DFT results

MACE-MPA-0 (machine-learned potential) predicts that tetragonal aluminum tantalum niobium oxide (Al<sub>2</sub>TaNbO<sub>8</sub>) (I-4m2) (remark: without LO-TO splitting) has a top optical phonon of 908 cm⁻¹.

AM05 gives orthorhombic Fe-Pt-Ni compound FePtNi<sub>2</sub> (Pmma) a density of states within about 0.2 eV of the Fermi level of 0.812 states/eV per atom, a spin polarisation near the Fermi level of -56.78 % and a largest spin moment on one atom of 2.965 μB.

DFT (PBEsol) gives hcp La (P63/mmc) (-1.2% uniaxial strain along [11-20]) a density of states within about 0.2 eV of the Fermi level of 1.815 states/eV per atom, a mean Fermi velocity of 3.634 10⁵ m/s, an energy relative to the unstrained cell of 0.373 meV/atom and a uniaxial stress, positive in tension of -0.372 GPa.

PET-MAD-S 1.6 (machine-learned potential) predicts that rhombohedral gallium aluminum nitride (GaAlN<sub>2</sub>) (R-3m) (ε<sub>biax</sub> = +1% in the (0001) plane) has an energy relative to the unstrained cell of 3.623 meV/atom and a mean in-plane stress, positive in tension of 6.515 GPa.